Simulation summary

a near-interface V_Ga at SiO₂/GaN(1-100) (interface 2, 3.4 Å into GaN, 4×N coordination) was studied in HSE06 (remark: one site in one model; a metastable level; the defect moves or rebonds away from this site; a broken-symmetry spin state; this method missed its lab check; includes rebonding), where its Franck–Condon (vertical) charge transition level, +2 → +1, above the GaN valence band edge equals 2.77 eV, its E_relax after vertical transition (+2 → +1) equals 1.67 eV and its ΔQ (+2/+1) equals 14.4 amu^½ Å.
an O vacancy near the interface of HfO2 on GaN(0001) (1.5 Å into the amorphous HfO2 from interface 2, the N face, (000-1), of GaN against HfO2, at a site bonded to 3 Hf) was studied in HSE06 (remark: one site in one model; one charge is only metastable; the glass itself may hold the carrier; the defect moves or rebonds away from this site; this method missed its lab check; includes rebonding), where its Franck–Condon (vertical) charge transition level, -1 → 0, above the GaN valence band edge equals 2.80 eV, its E_relax after vertical transition (-1 → 0) equals 1.09 eV and its ΔQ (0/-1) equals 14.0 amu^½ Å.
a near-interface V_Ga at Al₂SiO₅/GaN(0001) (4.1 Å into GaN from interface 2, N-face GaN (000-1) / Al₂SiO₅, 4-fold N coordination) was studied in HSE06 (remark: one site in one model; a metastable level; this method missed its lab check; includes rebonding), where its Franck–Condon (vertical) charge transition level, +1 → 0, above the GaN valence band edge equals 1.86 eV, its E_relax after vertical transition (+1 → 0) equals 0.89 eV, its Franck–Condon (vertical) charge transition level, 0 → +1, above the GaN valence band edge equals 0.24 eV, its E_relax after vertical transition (0 → +1) equals 0.73 eV and its ΔQ (+1/0) equals 7.5 amu^½ Å.